compound & space group & system & method & remark & result \\
\hline
K$_{5}$HBr$_{4}$ & I4/mmm, no. 139 & - & r²SCAN & - & lattice constant a 4.617 Å; lattice constant c 32.24 Å \\
ScHfPd$_{4}$Si$_{2}$ & Amm2, no. 38 & - & r²SCAN & - & lattice constant a 6.980 Å; lattice constant b 3.731 Å; lattice constant c 9.733 Å \\
TaZn2 & P63/mmc & Ga substituting for Zn (6-fold site), 12.5% Ga & r²SCAN & - & lattice constant a 4.997 Å; lattice constant c 8.103 Å; mean distance from the doped site to its 6 nearest neighbours 2.537 Å; change in volume per atom 0.375 % \\
Mg$_{2}$RuH$_{4}$ & Cmcm, no. 63 & Mn$_\text{Ru}$, substituted fraction x = 1/8 & r²SCAN & - & lattice constant a 6.974 Å; lattice constant b 8.325 Å; lattice constant c 4.776 Å; mean distance from the doped site to its 4 nearest neighbours 1.622 Å; change in volume per atom -0.694 % \\
HfSnSe2Te2 & P3m1 & Sb substituting for Te (next to 3 Hf), 1 in 8 & r2SCAN+D3(BJ) & - & lattice constant a 3.887 Å; lattice constant c 13.03 Å; mean distance from the doped site to its 3 nearest neighbours 2.933 Å; change in volume per atom -1.308 % \\
Ti$_{2}$Mn$_{2}$Ir$_{2}$ZnAl & P$\bar{4}$m2, no. 115 & - & r²SCAN & doubtful & lattice constant a 4.292 Å; lattice constant c 6.230 Å \\
Co7Pd4Ni3 & P3m1 & Pt substituting for Pd (site 4 of 4), 8.33% Pt & GGA-PBEsol & - & lattice constant a 2.575 Å; lattice constant c 28.79 Å; mean distance from the doped site to its 12 nearest neighbours 2.648 Å; change in volume per atom 0.117 % \\
Ca$_{3}$Gd$_{4}$O$_{9}$ & R3, no. 146 & Bi$_\text{Ca}$ (site 3 of 3), substituted fraction x = 1/6 & GGA-PBEsol & - & lattice constant a 5.825 Å; lattice constant c 25.36 Å; mean distance from the doped site to its 3 nearest neighbours 2.316 Å; change in volume per atom 1.202 % \\
V$_{5}$S$_{4}$ & I4/m, no. 87 & Ni$_\text{V}$ (7-fold site), substituted fraction x = 1/15 & r²SCAN & - & lattice constant a 8.894 Å; lattice constant c 3.197 Å; mean distance from the doped site to its 7 nearest neighbours 2.467 Å; change in volume per atom 0.116 % \\
Ba2Ti2O5 & P4/mmm & Hf substituting for Ti, 1 in 8 & r²SCAN & - & lattice constant a 3.997 Å; lattice constant c 8.196 Å; mean distance from the doped site to its 5 nearest neighbours 2.053 Å; change in volume per atom 1.552 % \\
CsKNa$_{2}$Te$_{2}$ & C2/m, no. 12 & Hg$_\text{Na}$, substituted fraction x = 1/8 & GGA-PBEsol & - & lattice constant a 9.246 Å; lattice constant b 5.339 Å; lattice constant c 8.843 Å; mean distance from the doped site to its 7 nearest neighbours 3.329 Å; change in volume per atom 0.029 % \\
TaRu3 & P63/mmc & - & r²SCAN & - & lattice constant a 5.555 Å; lattice constant c 4.348 Å; density 13.84 g/cm³; mean distance to the nearest neighbour 2.701 Å; shortest distance between two atoms 2.700 Å \\